DFT results

Crystal, Space group, System, Functional, Remark, Result, observed
VCo2Si, Fm-3m, "(110) surface, 4.0 Å film", PBE, doubtful, spin polarisation near the Fermi level -13.06 %, -
As2Se3, P21/c, "sheet, 2 layers", LDA, -, VBM depth below vacuum 5.32 eV, -
In2GaAlN4, Cm, "(010) surface, 8.4 Å film", PBE, -, surface energy per unit area 1.41 J/m2, -
Ge1 O8 Si2 Sn1, "Cmm2, #35", "neutral oxygen monovacancy (next to 1 Ge and 2 Si), supercell of 24 atoms", PBE, -, calculated largest energy gap near the Fermi level 2.144 eV; calculated occupied-unoccupied gap 2.144 eV, -
B1 In1 Sb2(112̄0) surface, "P3m1, #156", d_slab = 4.0 Å, LDA, doubtful: it includes the strain energy of another functional's geometry, surface energy per unit area 0.36 J/m2, -
N3 Nb1 Ti2(100) surface, "C2/m, #12", d_slab = 12.9 Å, PBE, -, mean nearest-neighbour distance 2.072 Å; height difference between the highest and lowest nuclei in the film 10.91 Å; shortest nearest-neighbor distance 1.970 Å, -
Hf1 Ta3(010) surface, "Cmmm, #65", d_slab = 4.7 Å, PBEsol, -, mean nearest-neighbour distance 2.736 Å; height difference between the highest and lowest nuclei in the film 2.423 Å; shortest nearest-neighbor distance 2.656 Å, -
Ge3 S1 Se1 Te1(112̄0) surface, "P3m1, #156", d_slab = 4.0 Å, AM05, -, VBM depth below vacuum 4.89 eV, -
Bi1 Na1 O6 Sr3, "R3̄c, #167", -, B3LYP, -, calculated electronic band gap 3.57 eV, -
C1 O1 Sc2(101̄0) surface, "R3̄m, #166", d_slab = 5.6 Å, LDA, -, electronic DOS in a window of about ±0.2 eV centered on the Fermi energy 0.517 states/eV per atom, -
AgScS2, R3m, "(11-20) surface, 3.8 Å film", HSE06, -, calculated minimum direct band gap 3.133 eV, -
Mg1 S2 Se2 Zn3, "P3m1, #156", -, MACE-MPA-0 (machine-learned potential), -, formation energy per atom -0.87 eV/atom, -
K3 P1, "P6₃/mmc, #194", "neutral potassium monovacancy (9-fold site), supercell of 24 atoms", LDA, doubtful, net spin magnetic moment per cell 1 Bohr magnetons, -
Ti3Mo3Al11Ga, Cm, close pair, PBEsol, "doubtful: the cells may differ in a second way, such as a distortion that only some of them made, so their differences needn't come from the stated change", electronic DOS in a window of about ±0.4 eV centered on the Fermi energy 0.612 states/eV per atom, -
Hf1 Se4 Sn1, "P2/m, #10", -, rev-vdW-DF2, doubtful, electronic DOS in a window of about ±0.4 eV centered on the Fermi energy 0.228 states/eV per atom, -
SrCdF4, R-3m, "(11-20) surface, 7.9 Å film", PBEsol, -, surface energy per unit area 0.48 J/m2, -
As1 Nb1 S4, "Cm, #8", "2D form, 2-layer", PBE+D3(BJ), doubtful, work function Φ 5.77 eV, -
Al1 N3 Sc2, "Immm, #71", "nitrogen-site carbon (site 2 of 2), 16.7% C doping", AM05, doubtful, net spin magnetic moment per cell 0.014 Bohr magnetons; maximum local spin moment 0.007 Bohr magnetons, -
Al1 In1 O3, "R3c, #161", -, MACE-MPA-0 (machine-learned potential), -, formation energy per atom -2.39 eV/atom, -
omega-Zr, P6/mmm, -, PBE, -, a 5.044 Å; length of lattice vector c 3.149 Å; crystallographic density Dx 6.550 g/cm3; mean nearest-neighbour distance 2.991 Å; shortest nearest-neighbor distance 2.912 Å, "a = 5.036, c = 3.109 Å (ω (hexagonal), metastable after pressure release), density 6.59 g/cm³ (ω)"
CdSn5O6, Pm, "sheet, 1 layer", PBE+D3(BJ), doubtful, VBM depth below vacuum 5.19 eV, -
O6 Pb2 Ti1 Zr1, "Pm, #6", "neutral lead monovacancy, 30-atom cell, μi = μi(pure element)", PBEsol, -, E_f 3.83 eV, -
YSc2AlN4, Cm, "(010) surface, 7.9 Å film", PBEsol, -, surface energy per unit area 2.64 J/m2, -
Ge1 Ru4 Si3, "R3, #146", "neutral silicon monovacancy, 32-atom cell, μi = μi(pure element)", PBEsol, -, E_f 3.24 eV, -